First-principles data

Compound & Space group & System & Method & Remark & Result \\
\hline
hydroxylated m-HfO2(-111) (2.3 terminal OH and 2.3 μ-OH per nm²) & - & band of the W-O stretch of O bonded to W (mixed with the bend of OH bonded to two Hf; one mode per cell) at the reacting site after the step O-H* + WF6 → O-WF5* + HF, cell area 1.3 nm² & GGA-PBEsol & not checked against measurements; the product may have lower forms & integrated IR absorption intensity per cell, polarised along the surface normal 1.0 km/mol \\
surface step SiClCH3(ads) → SiCH3(ads) + Cl(ads) on CsCl-structured RuSi(110) with mixed Ru/Si termination & - & - & harmonic transition-state theory on RPBE//rev-vdW-DF2 & - & log10 of the forward rate coefficient in s⁻¹ at 200 °C 6.5; log10 of the forward rate coefficient in s⁻¹ at 300 °C 7.5; log10 of the forward rate coefficient in s⁻¹ at 400 °C 8.3; log₁₀(k_−1/s⁻¹), reverse step, per site with θ = 1 for each reacting adsorbate, T = 300 °C 11.7 \\
surface-bound MoO(H2O)(NH2) on (001)-oriented, Mo/N-terminated beta-phase Mo2N & - & - & rev-vdW-DF2 & - & longest intra-adsorbate O-H bond length 0.99 Å \\
aqueous cleavage of the Si-Si bond of SiH(OSiH3)(SiH3)-SiH3 (a cluster model of silicon's native oxide) by water & - & 3 additional explicit water molecules, pure water, associative mechanism & LC-ωPBE-D3(BJ)/SMD//B3LYP-D4 & this method missed its lab check & Gibbs energy change ΔG for forming the prereaction complex from the separated reactants at 25 °C 24.9 kJ mol⁻¹; ΔG‡(TS1) vs. separated reactants (Si–O formation, 25 °C) 89.2 kJ mol⁻¹; ΔG of the first intermediate (adduct) vs. separated reactants at 25 °C 84.1 kJ mol⁻¹; relative Gibbs energy of the adduct INT2 (25 °C, separated reactants as zero) 88.1 kJ mol⁻¹; Gibbs energy of the third transition state relative to the separated reactants (Si-Si breaks and 2 H transfers, 25 °C) 120.0 kJ/mol; G(product complex) − G(separated reactants) at 25 °C -69.0 kJ mol⁻¹ \\
β-silicon nitride & - & Be at the Si position, defect charge -2, conc. 1E20 cm-3, temp. 300 K, relaxation-time approx., w/o free-carrier scattering & HSE06 (partly with r2SCAN force constants) + T-matrix and Boltzmann transport & the same calculation in r2SCAN missed its lab check on dopants that give free carriers; the defect's scattering is probably a little low; the change in the bonds probably reaches beyond the atoms calculated; this method makes the pure crystal's conductivity far too high & frequency below which phonons contribute 50% of κL 4.3 THz; MFP below which phonons contribute 50% of the lattice thermal conductivity 320 nm \\
pristine (100) surface of TiN & - & reaction Ru(dmbd)(CO)3 → Ru(CO)3* + dmbd* (Ru(dmbd)(CO)3 = tricarbonyl(2,3-dimethylbutadiene)ruthenium) at a full inhibitor layer of acetylacetone (enol) (bound by Hacac → C5H7O2* + ½ H2; 3.4 per nm²), 1.78 nm² supercell, gas pressure 10 Pa & transition-state theory on optB88-vdW//r2SCAN+rVV10 & not checked against measurements; from a constrained structure, not a true saddle; its electronic state is in doubt; with estimated vibrations & log10 of the rate constant from the adsorbed state in s⁻¹ at 250 °C -50.4 \\
N on O's site in amorphous InGaZnO4 (cooled at 3 K/ps) & - & at an O site originally bonded to Ga at 1.82 Å, Zn at 1.91 Å, In at 2.07 Å & r²SCAN & a learned potential made the glass; not checked against measurements, and a related check on crystals missed; a single hole may be bound too weakly; one site in one model & (+/0) CTL below the CBM 0.86 eV; (+/0) CTL above the VBM 0.58 eV \\
an O vacancy near the interface of amorphous HfO2 on amorphous In3GaZn2O8 & - & 1.4 Å into the amorphous HfO2 from interface 2, total charge 0, reaction: the O vacancy + H2 → 2 H on its cations & r2SCAN+rVV10 & one path at one site in one model; the H2 is bound to the site; the start is hardly a minimum; not checked against measurements & EIS − E(site⁰) − E(H2, gas) 0.91 eV \\
SiMe2(NMe2)2 adsorbed on bare θ-TaN(0001), ending in Ta & - & coverage 1.12 per nm², reacted: split into SiC4H12N (on Ta) and C2H6N (on Ta), 1 Si-N bond opened & r2SCAN+rVV10 & this method missed its lab check; the surface is metastable, as it has a lower form; other products may be lower & ΔE_ads, reactive, from the gas phase (exothermic < 0) -3.48 eV \\
pristine ruthenium (0001) substrate & - & surface Ru atom (bonded to 9 Ru, and to F of the adsorbate; level with the adsorbate-free surface's top heavy atom; one of 3 alike) beside adsorbed atomic F, surface coverage 0.99 nm⁻² & r2SCAN+rVV10 & - & shortest Ru–Ru bond length 2.58 Å; maximum Ru–Ru bond length 2.73 Å; d(Ru–F_ads) 2.26 Å \\
amorphous SiO2 with an areal OH density of 4.1 groups/nm² & - & reaction O-H* + (O)2SiH(NMe2)* → (O)3SiH* + HNMe2 (later ligand exchange; following O-H* + SiH(NMe2)3 → O-SiH(NMe2)2* + HNMe2 and then O-H* + O-SiH(NMe2)2* → (O)2SiH(NMe2)* + HNMe2; the grafted Si is bonded to two O of the surface), 1.45 nm² surface cell & transition-state theory on rev-vdW-DF2//r2SCAN+rVV10 & r2SCAN+rVV10 missed its lab check on barriers; may be largely strain; one patch of a glass that a learned potential made; the products lie above the transition state & log10 k (k in s⁻¹) at 100 °C 4.6; log10 k (k in s⁻¹) at 200 °C 6.1; log10 k (k in s⁻¹) at 300 °C 7.1; log10 k (k in s⁻¹) at 400 °C 7.8 \\
CaNiN & P42/mmc & - & RPBE + Boltzmann transport & the same calculation in r2SCAN missed its lab check & ρa(373 K), phonon-limited 4.04 μΩ-cm; electron-phonon resistivity at 373 K along [001] 180 μΩ-cm; ρph,avg at 373 K (average over directions) 6.00 μΩ-cm \\
reaction AlCpCl* → Al(Cp)* + Cl* on Al/Rh-terminated RhAl(110) & - & - & harmonic transition-state theory on RPBE//rev-vdW-DF2 & - & log10 of the forward rate coefficient in s⁻¹ at 200 °C 11.6; log10 of the forward rate coefficient in s⁻¹ at 300 °C 12.1; log10 of the forward rate coefficient in s⁻¹ at 400 °C 12.4; log₁₀(k_−1/s⁻¹), reverse step, per site with θ = 1 for each reacting adsorbate, T = 300 °C 8.6 \\
γ-molybdenum monocarbide & - & DFT-r2SCAN optimised crystal structure & PBEsol + Boltzmann transport with a constant mean free path & not checked against measurements & Δρ⊥/ρ0 (orbital, averaged over three axes, Bλ = 100 T·nm) 0.40 %; Δρ⊥/ρ0 (orbital, averaged over three axes, Bλ = 1000 T·nm) 25 %; orbital Δρ/ρ (B ∥ I, three-axis average, Bℓ = 100 T nm) 0.027 %; orbital Δρ/ρ (B ∥ I, three-axis average, Bℓ = 1000 T nm) 0.82 % \\
α-aluminium oxide & R-3c, rhombohedral & S at the O position, overall spin moment 1 μB when the defect charge is +1, 0 μB when it is 0 & HSE & one charge is never the lowest (negative U) & configuration-coordinate difference ΔQ between the q = +1 and q = 0 equilibrium geometries 1.29 amu^½ Å; maximum ionic displacement between the +1 and 0 charge states 0.14 Å \\
otherwise H-covered Ge(001)-2×1 & - & reaction SiHCl3(g) → SiHCl2* + Cl* (dissociative adsorption) at the two atoms of one dimer (bare Ge and bare Ge), 2.56 nm² cell & r2SCAN+rVV10 & - & d(Si–Ge) at the TS (bond formed) 2.85 Å; d(Cl–Ge) at the TS (bond formed) 2.53 Å; R(Si-Cl) in the transition-state geometry, bond broken 2.18 Å; νi(TS), lower bound 65 1/cm \\
WRh3 & P63/mmc, hexagonal & DFT-r2SCAN optimised crystal structure & r2SCAN + spin-orbit coupling & - & ballistic-limit conductance per cross-sectional area, current crossing the (0001) plane 0.756 ×10¹⁵ S/m²; ballistic-limit conductance per cross-sectional area, current crossing the (10-10) plane 0.631 ×10¹⁵ S/m²; ballistic-limit conductance per cross-sectional area, current crossing the (11-20) plane 0.622 ×10¹⁵ S/m²; ballistic-limit conductance per cross-sectional area, current crossing the (10-11) plane 0.768 ×10¹⁵ S/m² \\
gas-phase dissociation GeMe3(O2CH) → GeMe3 + O2CH & - & - & B2GP-PLYP-D3(BJ)//ωB97X-D3(BJ) & not checked against measurements & bond dissociation energy at 0 K 4.75 eV \\
gaseous YEt2 & - & name: diethylyttrium & ωB97M-V//ωB97X-D3(BJ) & not checked against measurements & adiabatic electron affinity (anion optimises to a rearranged structure) 0.81 eV \\
wurtzite gallium(III) nitride & - & B at the Ga position neighboring interstitial H, charge +1, Cs symmetry, local vibrational mode: the 5th highest of 13 & r²SCAN & - & harmonic frequency ω 802 1/cm; harmonic LVM frequency for ¹⁰B instead of ¹¹B at the defect B site 803 1/cm; ν̃_harm (¹⁴N → ¹⁵N at an N 1.52 Å from the defect B) 792 1/cm \\
gas-phase ion-pair formation e⁻ + OsMe2 → OsMe⁺ + CH3⁻ + e⁻ & - & - & ωB97M-V//ωB97X-D3(BJ) & not checked against measurements & 0 K thermochemical limit for the reaction 10.48 eV \\
SrIrP & P213 & r2SCAN structure & r2SCAN + spin-orbit coupling + Boltzmann transport with a constant mean free path & the same calculation in r2SCAN missed its lab check & 295 K Hall concentration (unsigned, from the mean Hall coefficient) 0.650 ×10²² cm⁻³; carrier Hall mobility normalised to a mean free path of 1 nm at 295 K 2.41 cm²/(V s) \\
Co/Si-terminated CoSi(100) with one Si atom 3.0 Å below the surface replaced by Ge & - & - & BEEF-vdW on rescaled rev-vdW-DF2 geometries & the same calculation in rev-vdW-DF2 missed its lab check on pure metals; the clean slab may be magnetic & Ge-for-Si substitution energy vs. solid germanium and silicon 1.02 eV \\
AbC AcB-stacked antiparallel bilayer SnS2 & - & εxx = εyy = +4%, atomic planes listed from the bottom, A/B/C for anions and a/b/c for cations & HSE06 on r2SCAN+rVV10 geometries & not checked against measurements & change in average atomic-site electrostatic potential from the bottom layer to the top layer 12.0 mV \\
gaseous Sn(OEt)4 & - & - & PBE0-D3(BJ) & - & Sn-L bond length (L bound through O) 1.949 Å; partial charge on the central Sn from IAO population analysis 1.80 e; QTAIM charge on the central Sn 2.44 e \\
T1-pentamolybdenum trisilicide & - & - & r2SCAN + Boltzmann transport & this method missed its lab check; the mean free path is too short for Boltzmann transport to be reliable & ρa(373 K), phonon-limited 51.9 μΩ-cm; electron-phonon resistivity at 373 K along [001] 62.1 μΩ-cm; ρph,avg at 373 K (average over directions) 54.9 μΩ-cm \\
tetragonal ZrO2 in P42/nmc with Al at 6.25% and Si at 3.12% of the cation sites and O vacancies at 1.56% of the O sites for charge neutrality & - & relaxed lattice parameters and positions (zero stress), one Zr29Al2SiO63 SQS, no configurational averaging & LDA & the same calculation in r2SCAN+rVV10 missed its lab check; the cell is held, and may deform if free & tr(ε^S)/3 (static, relative) 33.8; smallest principal component of the clamped static dielectric tensor 25.5; intermediate principal component of the static permittivity tensor (clamped) 34.3; maximum principal value of the clamped static dielectric tensor (constant strain) 41.7 \\
amorphous mixed oxide of indium, gallium and zinc in the atomic proportions 1:1:2 & - & Zn atom (bonded to 4 O; 3.43 Å from the defect) at interstitial H (charge -1; as H on metal; nearest metals Zn at 1.7 Å, In at 1.9 Å, Zn at 2.7 Å, Ga at 2.9 Å and Zn at 3.4 Å) & r²SCAN & not checked against measurements; a learned potential made the glass; usually not the lowest form at this charge; includes a lasting rearrangement of the glass; without the cell's charged background, about 0.2 eV higher per unit of positive charge; with the core hole its sign may differ & initial-state Zn 1s binding energy relative to the average for zinc in the defect-free film -0.28 eV; initial-state chemical shift of the Zn 1s XPS binding energy from the same atom's defect-free value 0.02 eV \\
first transition state in the aqueous oxidation of the Si-Si bond of Si(SiH3)2(OH)-SiH3 (a cluster model of silicon) by H2O2 & - & 3 further explicit waters, etchant at 1 mol/L, multistep oxidation; at this point: Si-O forms and H transfer & ωB97M-V/SMD//B3LYP-D4 & - & Si-Si Wiberg bond order (bond to the leaving group) 0.82; q_IAO(central Si) 0.64 e; leaving Si atom charge (IAO) 0.20 e; Wiberg bond index of the forming Si–O bond 0.32 \\
zinc-blende GaAs & F-43m & Ge on As's site & r²SCAN & - & unpaired-spin count for q = 0 1; unpaired-spin count for q = -1 0.0; local magnetic moment on the Ge atom in charge state 0, within its PAW sphere 0.07 Bohr magnetons \\
reaction MoH2(EtCp)2(g) + 14 O2(g) → Mo(s) + 14 CO2(g) + 10 H2(g) & - & - & CCSD(T) with measured sublimation enthalpies & - & ΔHr at 298 K -58.94 eV \\
amorphous In-Ga oxide (In:Ga = 3:1) & - & O atom (bonded to 3 In; 3.85 Å from the defect) at an O vacancy (charge +2; the missing O was bonded to 4 In and 1 Ga; nearest metals Ga at 2.2 Å, In at 2.2 Å, In at 2.4 Å, In at 2.5 Å and In at 2.6 Å) & r²SCAN & not checked against measurements; a learned potential made the glass; includes a lasting rearrangement of the glass; without the cell's charged background, about 0.2 eV higher per unit of positive charge; with the core hole its sign may differ & initial-state O 1s binding energy relative to the average for oxygen in the defect-free film -0.05 eV; initial-state chemical shift of the O 1s XPS binding energy from the same atom's defect-free value 0.01 eV \\